Computed values

## Ti2RuCoSb2 in No. 160
r2SCAN results
density: 7.688 g/cm³
mean distance to the nearest neighbour: 2.554 Å
lattice constant a: 4.206 Å
lattice constant c: 21.11 Å
mean distance from the Ru site to its 8 nearest neighbours: 2.638 Å

## WRh2 in I4/mmm
HSE06 results
elastic constant C13: 195.7 GPa
elastic constant C33: 486.3 GPa
elastic constant C44: 169.8 GPa
Poisson's ratio (Hill average): 0.289
longitudinal speed of sound in a polycrystal: 5.690 km/s
transverse speed of sound in a polycrystal: 3.101 km/s

## Ta5Nb5Mn2 in No. 47
rSCAN results
remark: doubtful: it includes the strain energy of another functional's geometry
energy of formation: 0.06 eV/atom

## Rb2NaBi in P63/mmc, on the lattice of K2NaBi
BEEF-vdW results
shear modulus (Hill average): 8.48 GPa
Young's modulus (Hill average): 21.57 GPa
elastic constant C11: 28.51 GPa
elastic constant C12: 10.75 GPa
elastic constant C13: 8.26 GPa
elastic constant C33: 30.17 GPa